## bond scission of adsorbed Al(CH3)2Br that gives Al(CH3)2* and Br* on tungsten (110)
harmonic transition-state theory on optB88-vdW//rev-vdW-DF2 results
remark: the same calculation in rev-vdW-DF2 missed its lab check on barriers; no saddle was found on the path; a reactant or product has no intact minimum
log10 of the backward rate constant in s⁻¹ (300 °C, per site at unit coverages): 11.4

## *MoO2(C2H5)I + *H → *MoO2I + *C2H6 on Mo(110)
harmonic transition-state theory on optB88-vdW//rev-vdW-DF2 results
remark: the same calculation in rev-vdW-DF2 missed its lab check on barriers; a bond is so stretched that an adsorbate may be little more than its pieces; only an estimate, as no saddle converged
log10 of the backward rate constant in s⁻¹ (300 °C, per site at unit coverages): 6.7

## the reaction AlI2* + CuCl* → AlClI2* + Cu* on Al-terminated θ-CuAl2(001)
harmonic transition-state theory on rev-vdW-DF2 results
remark: this method missed its lab check on barriers; the surface itself rearranges
log10 of the backward rate constant in s⁻¹ (300 °C, per site at unit coverages): 10.9

## the reaction TiBr4* + H* → TiBr3* + HBr* on Si-terminated C49-TiSi2(021) (axes a < c < b)
harmonic transition-state theory on r2SCAN+rVV10//rev-vdW-DF2 results
remark: the same calculation in rev-vdW-DF2 missed its lab check on barriers; the surface itself rearranges; probably too high; only an estimate, as no saddle converged
log10 of the backward rate constant in s⁻¹ (300 °C, per site at unit coverages): 9.9